Calculated properties

When Mg2LaTaSe6 in R-3 is calculated with optB86b-vdW, the hole eff. mass (directional harmonic avg.) is 0.248 mₑ.
When CsCl3 in R-3m is calculated with r2SCAN (remark: doubtful), the hole eff. mass (directional harmonic avg.) is 5.096 mₑ.
We ran LAK on LiVTe2 in P63/mmc (remark: doubtful: the gap is so narrow that the bands may be inverted) and found that its hole eff. mass (directional harmonic avg.) is 1.454 mₑ.
When ordered Sc0.25Ga0.25Al0.5N in P2/m is calculated with mBJ, the hole eff. mass (directional harmonic avg.) is 0.656 mₑ.